DFT results

formula, case, functional, remark, result
S at the coincidence interface of Mo(110) with N-terminated TiN(111), "substituting on the most open Mo site, one solute atom per 0.98 nm², matched at 14:13 surface cells, rotated by 0.8°, TiN strained by 0.2% and -2.7%", r²SCAN, "not checked against measurements; an idealized interface, with no sites tried inside the TiN", energy of the segregated solute minus that of the solute on a substitutional site in bulk Mo -0.67 eV
Zn at the Σ17 (530)[001] symmetric tilt grain boundary in bcc Mo, "substituting for Mo 3.0 Å from the boundary plane, one solute atom per 0.87 nm²", r²SCAN, this method missed its lab check, energy of the segregated solute minus that of the solute on a substitutional site in bulk Mo -0.29 eV
W segregant at the Ta-terminated Mo(110)/WC-type TaN(0001) coincidence interface, "one solute atom per 1.05 nm², matched at 15:14 surface cells, rotated by 0.4°, TaN strained by 1.4% and -0.7%", RPBE, "not checked against measurements; an idealized interface, with no sites tried inside the TaN", "solute binding energy at the most stable site relative to a substitutional site in bulk Mo, negative if bound 0.00 eV"
Mg at the coincidence-site interface formed by joining Mo(110) to Ru(0001), "substituting for Mo 1.2 Å from the interface plane, one solute atom per 1.05 nm², matched at 15:16 surface cells, rotated by 24.7°, Ru strained by 3% and 0.9%", r²SCAN, "not checked against measurements; an idealized interface, with no sites tried inside the Ru", energy of the segregated solute minus that of the solute on a substitutional site in bulk Mo -0.37 eV